At the r2SCAN level, Sn replacing Zn near the interface of an amorphous Al2O3 layer on amorphous InGaZn4O7 (layer: amorphous InGaZn4O7, distance from interface 2: 2.7 Å, bonded atoms: 4 O) (remark: one site in one model; not converged with the cell's size; the same calculation in HSE06 missed its lab check) shows an effective correlation energy U (charge +1) of -1.41 eV.
At the r2SCAN level, Ge at the Mo(110)/TiN(111) coincidence interface with Ti-terminated TiN (1 solute per 0.98 nm², 14:13 surface unit cell match, twist angle 0.8°, TiN strain 0.2% and -2.7%) (remark: this method missed its lab check; an idealized interface, with no sites tried inside the TiN) shows a Rice-Wang change in the work of separation per solute atom (negative if embrittling) (solute on the Mo fracture surface) of -1.02 eV and a change in the work of separation per area (solute on the Mo fracture surface) of -0.17 J/m².